DFT results

| Compound | Space group | System | Theory | Remark | Result | measured |
|---|---|---|---|---|---|---|
| IrBaAs2 | C2/m | neutral missing Ba atom, Ba-rich regime | r2SCAN meta-GGA | - | ΔE_f 4.23 eV | - |
| Ti3Cu4O8 | R-3m | - | HSE06 hybrid DFT | - | calculated minimum direct band gap 1.90 eV | - |
| MoMgO4 | P-1 | - | r2SCAN meta-GGA | - | enthalpy of formation -2.48 eV atom⁻¹ | MoMgO4 (C2/m): formation enthalpy = -329.9 kcal/mol (298 K) |
| CsH | Pm-3m | (110) surface | band alignment in G0W0 (on r2SCAN's bands) | about 0.4 eV less on a face of like energy | ionisation energy of the most stable surface (G₀W₀) 4.43 eV; depth of the G0W0 conduction band minimum below the vacuum level at the most stable surface -0.47 eV | - |